In2Ga3Al3As8 (P3m1, No. 156) by DFT-PBEsol (remark: doubtful: the gap is so narrow that the bands may be inverted) → directionally averaged hole effective mass (harmonic mean) 0.101 mₑ
K3AsP2 (C2/c, No. 15) by DFT-PBEsol (remark: doubtful) → directionally averaged hole effective mass (harmonic mean) 2.554 mₑ